Formula	System	Method	Mean Bader charge of Sn [e]	Mean Bader charge of Zr [e]	Mean Bader charge of O [e]
Sn:ZrO$_{2}$ in the antipolar Pbca phase, 6.25 cation% Sn	clamped to the polar phase's (111) plane at -2% biaxial strain, in its own lowest orientation, one quasi-random Zr30Sn2O64 cell	r²SCAN+rVV10	2.61	2.69	-1.34